Q: What does transition-state theory on ωB97M-V//PBE0-D3(BJ) give for the gas-phase reaction In(OEt)3 + H2S → In(OEt)2(SH) + EtOH (remark: not checked against measurements; the reactants first form a complex; the barrier from the reactants' complex may be much higher)?
A: The log10 of the reaction frequency per molecule (s⁻¹) in 100 Pa of co-reactant at 200 °C is 6.2, the log10 of the reaction frequency per molecule (s⁻¹) in 100 Pa of co-reactant at 300 °C is 5.4 and the log10 of the reaction frequency per molecule (s⁻¹) in 100 Pa of co-reactant at 400 °C is 4.9.

Q: What does DFT (r2SCAN) give for a Zn atom (bonded to 4 O; 3.46 Å from the defect) at an O vacancy (charge +2; the missing O was bonded to 2 Ga and 1 Zn; nearest metals Ga at 2.3 Å, Zn at 2.4 Å, Ga at 2.4 Å, Ga at 3.1 Å and In at 3.5 Å) in InGaZnO₄ in the amorphous state (remark: not checked against measurements; a learned potential made the glass; without the cell's charged background, about 0.2 eV higher per unit of positive charge; with the core hole its sign may differ)?
A: The initial-state Zn 1s binding energy relative to the average for zinc in the defect-free film is 0.27 eV and the initial-state Zn 1s core-level shift (CLS) from the same atom's binding energy in the pristine structure is 0.26 eV.

Q: What does DFT (r2SCAN) give for an O atom (bonded to 3 In and 1 Ga; 3.78 Å from the defect) at an O vacancy (charge 0; the missing O was bonded to 3 In and 1 Zn; nearest metals In at 1.7 Å, In at 2.1 Å, Zn at 2.4 Å, In at 2.7 Å and Zn at 3.1 Å) in amorphous 4:2:3 indium-gallium-zinc oxide (remark: not checked against measurements; a learned potential made the glass; it may ionize in a larger cell; with the core hole its sign may differ)?
A: The initial-state O 1s binding energy relative to the average for oxygen in the defect-free film is -0.30 eV and the initial-state O 1s core-level shift (CLS) from the same atom's binding energy in the pristine structure is -0.15 eV.

Task: estimate the RPBE result for a 4-atom Cu cluster on Ti(0001) (lowest form found, unreacted with the surface) (remark: the same calculation in r2SCAN+rVV10 missed its lab check; the slab's magnetism may be an artefact).
Answer: island binding energy per atom with respect to well-separated adatoms (> 0 if bound) 0.17 eV, energy to remove one atom from the cluster as an isolated adatom 0.27 eV, formation energy per atom with respect to bulk metal -0.17 eV, E_bind per atom, free-atom reference (positive = stable) 3.21 eV and energy to split into supported clusters of 2 and 2 atoms 0.19 eV

Q: What does PBE0-D3(BJ) give for the gas-phase reaction SnH2(NH2Me) → SnH2 + MeNH2?
A: The reactant Sn-N distance to the leaving group is 2.365 Å, the summed Wiberg-Mayer bond order to the departing ligand is 0.45, the relaxed stretching force constant of the bond being broken is 82 N/m, the net charge on the dissociating ligand in the undissociated reactant from Bader analysis is 0.11 e and the vertical electronic dissociation energy (unrelaxed fragments) is 111 kJ/mol.

Q: What does harmonic transition-state theory on optB88-vdW//rev-vdW-DF2 give for the dissociation of adsorbed CH₃CHCHC into adsorbed CH₂CHCHC and H on the Al/Sc-terminated Al₃Sc(111) surface (remark: the same calculation in rev-vdW-DF2 missed its lab check on barriers)?
A: The log10(k_f/s⁻¹) at 200 °C is 4.7, the log10(k_f/s⁻¹) at 300 °C is 6.0, the log10(k_f/s⁻¹) at 400 °C is 6.9 and the log10 of the reverse rate coefficient in s⁻¹ per surface site at 300 °C, for unit coverages of the reacting species is 5.0.

Q: What does HSE06-D3(BJ)//r²SCAN+rVV10 give for tetrakis(dimethylamido)hafnium adsorbed on a full inhibitor layer of methanesulfonic acid (bound by MeSO3H + NH2* → CH3SO3* + NH3; 3.4 per nm²), less one molecule per cell, on a-Si₃N₄ with 4.3 NH₂/nm² and 4.3 NH/nm² (surface cell area 1.16 nm²) (remark: not checked against measurements; one patch of a glass that a learned potential made; the slab has a lower form)?
A: The ΔE_ads for the molecularly adsorbed state (negative = stable) is -1.05 eV.

Q: What does DFT (r2SCAN) give for a hydrogen interstitial defect paired with a fluorine substitutional on oxygen (Hᵢ–F_O) in wurtzite BeO in P6₃mc, no. 186 (ground-state structure at each charge state q) (remark: not checked against measurements)?
A: The lowest principal value of the force dipole tensor at defect charge q = -2, Fermi level at the top of the valence band (positive when it dilates the crystal) is 16.0 eV, the middle of the three eigenvalues of the elastic dipole P, charge state q = -2, Fermi level pinned at the VBM, P > 0 for expansion is 18.0 eV and the largest elastic dipole eigenvalue at charge -2, Fermi energy at the valence-band maximum (positive if the lattice expands) is 30.4 eV.

Q: What does PBEsol + Boltzmann transport with a constant mean free path give for Lu2Ni12P7 in P-6 (r2SCAN structure) (remark: the same calculation in r2SCAN missed its lab check; so anisotropic that a polycrystal's value can lie far from the mean)?
A: The apparent carrier concentration from the magnitude of the mean Hall coefficient at 295 K is 3.51 ×10²² cm⁻³ and the Hall-effect mobility at 295 K per nm of carrier mean free path is 0.618 cm²/(V s).

Q: What does ωB97X-D3(BJ) give for gaseous InMe(OSiMe3)⁻ (singlet, anion of: methyl(trimethylsiloxo)indium)?
A: The distance from central In to ligand C is 2.289 Å, the In–O distance is 2.150 Å and the C–In–O angle is 95 degrees.

Q: What does RPBE//rev-vdW-DF2 give for the reaction HMe-amd* → Me-amd* + H* on Al/Rh-terminated RhAl(110) (HMe-amd: N,N'-dimethylacetamidine, Me-amd: N,N'-dimethylacetamidinate) (remark: the reactant is unbound in this method, so this means little)?
A: The activation energy (E_a) relative to the adsorbed reactant state is 0.15 eV.

Task: estimate the DFT-PBEsol result for a gold substitutional on nickel (Au_Ni) in MnP-type NiSi in Pnma, no. 62 (remark: not checked against measurements).
Answer: lowest principal value of the force dipole tensor (positive when it dilates the crystal) 9.4 eV, P_2, elastic dipole tensor eigenvalue with P_1 ≤ P_2 ≤ P_3 (positive for expansion) 11.7 eV and largest eigenvalue of the defect force-dipole tensor (positive when the defect expands the lattice) 11.9 eV

Task: estimate the transition-state theory on rev-vdW-DF2//r²SCAN+rVV10 result for the reaction [C2H3O2]* + Ru(cymene)(chd) → [C2H3O2]Ru(cymene)* + chd (Ru(cymene)(chd) = (1,3-cyclohexadiene)(p-cymene)ruthenium) at a full inhibitor layer of acetic acid (bound by AcOH + OH* → C2H3O2* + H2O; 3.4 per nm²), less one molecule per cell, on amorphous SiO₂ film surface with an areal OH density of 4.1/nm² (supercell area 1.45 nm², p_gas = 10 Pa) (remark: not checked against measurements; from a constrained structure, not a true saddle; one patch of a glass that a learned potential made; the slab has a lower form; the true top may be higher; with estimated vibrations).
Answer: log10 of the net turnover frequency in s⁻¹ at 150 °C, neglecting competing reactions -29.5, log10 of the net turnover frequency in s⁻¹ at 250 °C, neglecting competing reactions -24.4 and log10 of the net turnover frequency in s⁻¹ at 350 °C, neglecting competing reactions -20.9

Task: estimate the RPBE + transition-state theory with a kT/h prefactor result for oxygen vacancy near the GeO₂/Ge(001) interface (1.9 Å into the amorphous GeO2 from interface 1, total charge 0, reaction: Ge-Ge + H2 → Ge-H + H-Ge) (remark: one path at one site in one model; not checked against measurements).
Answer: lg(k_f/s⁻¹), ZPE-corrected, at 125 °C -11.3, lg(k_f/s⁻¹), ZPE-corrected, at 400 °C -1.2, log10 k_−1 (k_−1 in s⁻¹, reverse step, ZPE-corrected) at 125 °C -2.8 and log10 k_−1 (k_−1 in s⁻¹, reverse step, ZPE-corrected) at 400 °C 3.8

Q: What does DFT-PBEsol give for the band of the O-H stretch of weakly hydrogen-bonded OH bonded to three Mg (3 modes per cell) at the reacting site after the step O-H* + HfCl4 → O-HfCl3* + HCl on hydroxylated MgO(111), with 13.1 bridging OH per nm² (0.9 nm² surface cell) (remark: not checked against measurements; the product may have lower forms)?
A: The surface-normal component of the infrared intensity per cell is 300 km/mol.

Q: What does DFT-PBEsol give for As_Si at the (112)[11̄0] symmetric tilt grain boundary in C11b MoSi₂ (one segregated atom for every 0.82 nm² of boundary) (remark: not checked against measurements)?
A: The solute-induced change in the work of separation per solute atom in the Rice-Wang model, lowest-energy site on either fracture surface (negative = embrittling) is -1.06 eV.

Q: What does r²SCAN+rVV10 give for a freestanding ZrO₂ membrane with (101) faces and 8 cation layers, derived from the polar oIII polymorph (Pca2_1) (bulk P along [001], NH-substituted surfaces (1 O replaced per 37 Å² on each)) (remark: not checked against measurements; it may have no barrier to the lower form; only metastable)?
A: The distance between cation planes 7 and 8, counting from the positively polarised side is 1.636 Å.

Task: estimate the r²SCAN+rVV10 with HSE06 band edges result for a cerium substitutional on tungsten (Ce_W) in 2H-WS₂ in P6₃/mmc, no. 194 (remark: a lower state may be missing; not checked against measurements).
Answer: most positive stable charge 0.00 e

Q: What does detailed balance with unit sticking on rev-vdW-DF2 give for molecularly adsorbed 1,3-cyclopentadiene on Mo(110) (remark: this method missed its lab check on binding energies)?
A: The log10 of the rate constant for desorption in s⁻¹ at 200 °C is -8.9, the log10 of the rate constant for desorption in s⁻¹ at 300 °C is -4.2 and the log10 of the rate constant for desorption in s⁻¹ at 400 °C is -0.9.

Task: estimate the r²SCAN+rVV10//rev-vdW-DF2 result for adsorbed SiHF₂ on Rh(111) (remark: the same calculation in rev-vdW-DF2 missed its lab check; the slab's lower magnetic state isn't used).
Answer: E_f [HF(g)/SiH₄(g)/H₂(g) reference] -3.91 eV

Task: estimate the r²SCAN-D4//ωB97X-D3(BJ) result for the gas-phase ion-pair formation e⁻ + GeCl3(acac) → GeCl3⁻ + acac⁺ (rearranged) + e⁻ (acac: acetylacetonato) (remark: not checked against measurements).
Answer: 0 K thermochemical limit for the reaction 7.56 eV

Task: estimate the r²SCAN+rVV10 result for a 3-layer MoSe₂ slab with the stacking sequence AbA BcB AbA (anions in capital letters, lowest plane first, gate-doped equally from both sides, carrier distribution at 300 K, atoms not allowed to move, steps give the vacuum over the slab relative to that under it, both extrapolated to the plane equidistant from the topmost and bottommost atoms) (remark: this method missed its lab check).
Answer: electrostatic potential step at n_e = 3×10¹³ cm⁻² 0.0 mV

Task: estimate the scalar-relativistic ωB97M-V result for an isolated system of one neutral argon atom and one neutral strontium atom (lowest-energy electronic solution found, vs. two non-interacting atoms) (remark: not checked against measurements).
Answer: interaction energy ΔE_int at 2 Å 4.911 eV, interaction energy ΔE_int at 2.2 Å 2.523 eV, interaction energy ΔE_int at 2.4 Å 1.340 eV, interaction energy ΔE_int at 2.6 Å 0.758 eV, interaction energy ΔE_int at 2.8 Å 0.462 eV and interaction energy ΔE_int at 3 Å 0.299 eV

Task: estimate the B3LYP-D4/C-PCM result for the sixth intermediate in the aqueous oxidation of the Si-Sn bond of SiF3-SnH3 (a cluster model of SiGeSn) by HO2⁻ (3 further explicit waters, etchant at 1 mol/L, multistep oxidation; at this point: adduct).
Answer: r(Si–Sn_leaving) 2.654 Å